- WGaSe4 [C2/m]: LDA calculated band gap 0.00 eV